{"compound": "SSeW", "system": "sheet, -1.5% biaxial strain in its plane", "method": "GFN1-xTB (tight binding)", "computed energy gap [eV]": 2.2}
{"compound": "VWCN", "space_group": "Pmm2", "method": "MACE-MPA-0 (machine-learned potential)", "V/N [Å3/atom]": 10}
{"compound": "actinium dihydride", "space_group": "Fm-3m", "method": "SevenNet-l3i5 (machine-learned potential)", "remark": "without LO-TO splitting", "ω_max(Γ) [cm⁻¹]": 912}
{"compound": "NbSnSe4", "space_group": "P-3m1", "method": "PBE+D3(BJ)", "ρ [g/cm³]": 6.313, "⟨dNN⟩ [Å]": 2.659, "lattice parameter a [Å]": 3.647, "cell length c [Å]": 12.05, "average nearest-neighbor distance at the 6-coordinate Nb site [Å]": 2.637}
{"compound": "HfO6Sr2Zr", "space_group": "Pmna", "method": "HSE06@PBE", "computed energy gap [eV]": 5.6}
{"compound": "cubic dititanium carbide", "system": "-1.6% biaxial strain in the (110) plane", "method": "PW91", "average DOS within approximately ±0.4 eV of the Fermi level [states/eV per atom]": 0.544}
{"compound": "Cu2PbGeS4", "space_group": "I-4", "system": "-1.2% biaxial strain in the (001) plane", "method": "PET-MAD-S 1.6 (machine-learned potential)", "V/N [Å3/atom]": 22}
{"compound": "TaW3", "space_group": "P2/m", "method": "PET-OMAD-S (machine-learned potential)", "V/N [Å3/atom]": 16}